Computed values

[r²SCAN on HSE06 geometries] wurtzite GaN, Mn at the Ga position complexed with Ge at the Ga position, q = 0, S = 5/2, approximately C1 symmetry: net spin on all the Ga atoms = 0.12 electrons, net spin on all the Ge atoms = 0.01 electrons, net spin on all the Mn atoms = 4.48 electrons, net spin on all the N atoms = 0.39 electrons